First-principles data

According to hybrid DFT (HSE06), gallium-site molybdenum in wurtzite GaN (charge +2, spin 1/2, about Cs symmetry, nucleus: Ga with 4 N at 1.92 to 2.01 Å, 3.26 Å from the atom with the most spin, mean of 2 alike) (remark: the isotropic part lacks core polarization) has a smallest-magnitude principal value of the ⁶⁹Ga hyperfine tensor of 60.9 MHz, an intermediate-magnitude principal value of the ⁶⁹Ga hyperfine tensor of 61.4 MHz and a gallium-69 hyperfine parameter along the principal axis of strongest coupling of 76.1 MHz.

At the hybrid DFT (HSE06) level, gallium-site gold in zinc-blende GaP (charge +1, spin 3/2, about Td symmetry, nucleus: Ga with 4 P at 2.36 Å, 6.67 Å from the atom with the most spin, mean of 12 alike) (remark: the ground state is unsure; the isotropic part lacks core polarization) shows a smallest-magnitude principal value of the ⁶⁹Ga hyperfine tensor of -3.52 MHz, an intermediate-magnitude principal value of the ⁶⁹Ga hyperfine tensor of -3.71 MHz and a gallium-69 hyperfine parameter along the principal axis of strongest coupling of -3.93 MHz.